First-principles data

## amorphous SiO2 with 4.1 F per nm², Zr atom (bonded to 4 Cl, and to F of the surface) of intact adsorbed ZrCl4, coverage 0.69 per nm²
HSE06 ΔSCF on r²SCAN+rVV10 geometries results
remark: its lab check passed, but had no case like this; one small patch, and a learned potential made the glass; the surface is metastable, as it has a lower form; its calibration, in a metal, may not carry over; less sure for a transition metal in a compound
binding energy Eb of the zirconium 3d5/2 level with respect to the vacuum level of the surface without adsorbates (calibrated to one measured line): 188.70 eV

## hydroxylated monoclinic ZrO2(-111) surface (4.5 bridging OH/nm²), surface Zr atom (bonded to 6 O, and to C of the adsorbate; 1.2 Å below the adsorbate-free surface's top heavy atom) beside the adsorbed product of the step O-Zr(NMe2)3* → O-Zr(NMe2)(NMeCH2)* + HNMe2 (earlier: Zr(NMe2)4 binds at O-H and loses NMe2 as HNMe2), θ = 0.75 nm⁻²
PBEsol ΔSCF on r²SCAN+rVV10 geometries results
remark: its lab check passed, but had no case like this; its calibration, in a metal, may not carry over; the product may have lower forms; less sure for a transition metal in a compound
binding energy Eb of the zirconium 3d5/2 level with respect to the vacuum level of the surface without adsorbates (calibrated to one measured line): 185.76 eV

## bare (-111) surface of monoclinic HfO2, Zr atom (in Cl3Zr; bonded to 3 Cl, and to 2 O of the surface) of the adsorbed product of the step ZrCl4 → ZrCl3* + Cl*, θ = 0.76 nm⁻²
r²SCAN ΔSCF on r²SCAN+rVV10 geometries results
remark: its lab check passed, but had no case like this; its calibration, in a metal, may not carry over; the product may have lower forms; less sure for a transition metal in a compound
binding energy Eb of the zirconium 3d5/2 level with respect to the vacuum level of the surface without adsorbates (calibrated to one measured line): 187.59 eV

## 2×1-reconstructed Si(100) slab with both atoms of every dimer singly F-terminated, Zr atom (bonded to 4 Cl, and to 2 F of the surface) of intact adsorbed ZrCl4, θ = 0.85 nm⁻²
HSE06 ΔSCF on r²SCAN+rVV10 geometries results
remark: its lab check passed, but had no case like this; its calibration, in a metal, may not carry over; at best metastable, as a reacted form is lower; less sure, as electrons probably drifted into a level that the hole pulls down; less sure for a transition metal in a compound
binding energy Eb of the zirconium 3d5/2 level with respect to the vacuum level of the surface without adsorbates (calibrated to one measured line): 188.42 eV